Computed values

## amorphous In-Ga-Zn-O (In:Ga:Zn = 4:1:1), O atom (bonded to 1 In and 2 Ga at 1.87 to 2.22 Å), defect-free, melt-quenched sample 6
LAK on r2SCAN geometries results
remark: such values missed their lab check; a learned potential made the glass
quadrupole coupling C_Q of ¹⁷O: 4.85 MHz

## silicon-I, S-vacancy complex, minimum-energy configuration at every charge state
DD-r2SCAN results
lowest principal value of the elastic dipole (positive if it expands the crystal) (charge -1, Fermi level at the valence band top): -19.8 eV
middle principal value of the elastic dipole (positive if it expands the crystal) (charge -1, Fermi level at the valence band top): -8.8 eV
highest principal value of the elastic dipole (positive if it expands the crystal) (charge -1, Fermi level at the valence band top): -4.9 eV

## transition state for diffusion of H into the Mo/Si-terminated tetragonal MoSi2(110) surface, 1.9 × 10¹⁴ H atoms/cm², between the preferred subsurface site in the top 2.15 Å and the preferred site 2.15–4.3 Å deep
rev-vdW-DF2 results
vibrational frequency of H in the fixed host (lower of two modes across the path): 1575 cm⁻¹
vibrational frequency of H in the fixed host (higher of two modes across the path): 1823 cm⁻¹

## BCl3 adsorbed on bare 4H-SiC(11-20), coverage 0.93 per nm², reacted: split into BCl2 (on C and Si) and Cl (on Si), 1 B-Cl bond opened
rev-vdW-DF2//r2SCAN+rVV10 results
remark: the same calculation in r2SCAN+rVV10 missed its lab check; other products may be lower
reactive adsorption energy from the gas (negative if exothermic): -3.21 eV